[PBE0-D3(BJ)//ωB97X-D3(BJ)] gas-phase DEA channel Si(SH)3 + e⁻ → Si(SH)2⁻ + SH (remark: not checked against measurements): thermodynamic energy threshold E_thr at 0 K = 1.29 eV
[ωB97M-V//ωB97X-D3(BJ)] reaction MoO2H(g) + e⁻ → MoO2(g) + H⁻(g) (remark: not checked against measurements): thermodynamic energy threshold E_thr at 0 K = 2.27 eV